1. Mo$_2$Al intermetallic in P-3m1: PET-MAD-S 1.6 (machine-learned potential) softest optical mode frequency at q = 0 (negative if unstable) 233.2 cm⁻¹
2. Mg$_3$HfNi$_8$ intermetallic in Cm, neutral Ni on the Mg site (next to 3 Hf, 1 Mg and 12 Ni), 36-atom supercell, referenced to the pure elements: BEEF-vdW (remark: doubtful: it includes the strain energy of another functional's geometry) E$_{form}$ 0.3 eV
3. barium scandium gold sulfide BaScAuS$_3$ in P2$_1$/m, (010) slab, 3.9 Å thick film: DFT-r2SCAN ionisation energy 5.4 eV
4. Sr2HfPbO6 in P21/c: DFT-r2SCAN cell volume per atom 14 Å^3/atom
5. titanium gallium carbide Ti$_6$Ga$_2$C in Fm-3m, (111) slab, 18.7 Å thick film: AM05 (remark: doubtful: it includes the strain energy of another functional's geometry) surface energy σ 2.1 J/m^2
6. L12 AuCu$_3$ in Pm-3m, Cu-site Pt, 1 of 24 replaced: HISS mean density of states in a window of roughly ±0.4 eV centred on E$_F$ 0.202 states/eV per atom
7. BaSbSe$_2$F in P2$_1$/c: EV93 (remark: doubtful: differences from other cells or methods may come from unequal k-meshes, smearings or other settings) harmonic average of the effective mass of holes over crystal directions 2.132 m_0
8. ScZr$_2$Fe intermetallic in Pnma: r2SCAN-L mean density of states in a window of roughly ±0.4 eV centred on E$_F$ 1.111 states/eV per atom